formula & symmetry & functional & formation energy [eV/atom] & measured \\
\hline
Al1 O2 Tl1 & Fd$\bar{3}$m & r2SCAN meta-GGA & -2.27 & - \\
BaI2 & P-62m & r2SCAN+rVV10 & -2.10 & BaI2 (Pnma): formation enthalpy -602 kJ/mol (298 K) \\
spinel Y2CdS4 & Fd-3m & r2SCAN+rVV10 & -1.95 & - \\
Na4 O5 Te1 & P$\bar{1}$ & r2SCAN meta-GGA & -1.70 & - \\
silver(II) hexafluoroantimonate (AgSb$_{2}$F$_{12}$) & P$\bar{1}$ & r2SCAN+rVV10 & -2.26 & - \\
Gd2 Ir1 O6 & P2$_{1}$2$_{1}$2$_{1}$ & r2SCAN meta-GGA & -2.46 & - \\
lithium iron(III) pyrophosphate (LiFeP$_{2}$O$_{7}$) & P2$_{1}$ & r2SCAN+U & -2.39 & - \\
O12 P3 Ta1 V1 & R3c & r2SCAN+U & -2.66 & - \\
Cd2 Mg1 S3 & Cmc2$_{1}$ & r2SCAN meta-GGA & -1.09 & - \\
A-site-ordered perovskite LaMn$_{3}$Cr$_{4}$O$_{12}$ & - & r2SCAN+U & -2.48 & - \\
Ga1 Na1 Te2 & I4/mcm & r2SCAN+rVV10 & -0.71 & - \\
Bi2 Cl1 O4 Pr1 & P4/mmm & r2SCAN meta-GGA & -2.14 & - \\
Ge1 O5 Sn3 & P2$_{1}$ & r2SCAN meta-GGA & -1.47 & - \\
Ti3GeO7 & P21/m & r2SCAN+U & -2.88 & - \\
F6 Fe1 Si1 & P$\bar{1}$ & r2SCAN+U & -3.11 & - \\
F6 Ga1 In1 Si1 & P3m1 & r2SCAN meta-GGA & -2.68 & - \\
Ba1 Ca2 O5 Rh1 & Immm & r2SCAN meta-GGA & -2.45 & - \\
Er1 Li1 O2 & P2$_{1}$/c & r2SCAN meta-GGA & -3.23 & - \\
Co1 Cs2 F6 Na1 & C2/m & r2SCAN+U & -2.76 & - \\
ZrTe4 & P4/mcc & r2SCAN+rVV10 & -0.66 & - \\
Al1 In1 O4 Zn1 & Cmcm & r2SCAN meta-GGA & -2.25 & - \\
Yb3Pt3TlPb2 & Amm2 & r2SCAN meta-GGA & -0.85 & - \\
Cs1 Lu1 O8 W2 & P2/c & r2SCAN meta-GGA & -2.74 & - \\
Co1 K3 O2 & Pnma & r2SCAN meta-GGA & -1.22 & - \\
Mo1 O11 P3 Si1 & R$\bar{3}$c & r2SCAN+U & -2.52 & - \\
ordered Hg$_{0.75}$Cd$_{0.25}$S & Pmn2$_{1}$ & r2SCAN+rVV10 & -0.34 & - \\
C$_{2}$H$_{14}$CuF$_{8}$N$_{2}$O$_{4}$V$_{2}$ & P$\bar{1}$ & r2SCAN+U+rVV10 & -1.42 & - \\
MoCoP & Pnma & r2SCAN meta-GGA & -0.56 & - \\
B2 Rh3 Yb1 & P6/mmm & r2SCAN meta-GGA & -0.72 & - \\
Ba1 In2 O14 P4 & C2/c & r2SCAN meta-GGA & -2.48 & - \\
S1 Si1 Te1 & P2$_{1}$/c & r2SCAN+rVV10 & -0.39 & - \\
hafnium pentatelluride (HfTe$_{5}$) & Cm & r2SCAN+rVV10 & -0.46 & - \\